{"formula": "GaIr5Y2B2", "sg": "P4/mbm", "xc": "r2SCAN meta-GGA", "n(Ga 4p) per atom summed over filled states": 2.4, "barycentre of the filled part of the Ga 4p band referenced to the Fermi energy [eV]": -3.91, "n(B 2p) per atom summed over filled states": 2.5, "barycentre of the filled part of the B 2p band referenced to the Fermi energy [eV]": -4.96}
{"formula": "Pt2NiSc2", "sg": "Immm", "xc": "r2SCAN meta-GGA", "reflectivity at 450 nm [%]": 48, "reflectivity at 550 nm [%]": 54, "reflectivity at 633 nm [%]": 57, "reflectivity at 650 nm [%]": 58}
{"formula": "C5H4MgN2O5", "sg": "P21", "xc": "HSE06 hybrid DFT", "calculated E_g^dir [eV]": 4.68, "calculated band gap including spin-orbit coupling [eV]": 4.61}
{"formula": "Au3Y3Sb4", "sg": "I-43d", "xc": "r2SCAN meta-GGA", "CBM effective mass [m_e]": 0.31}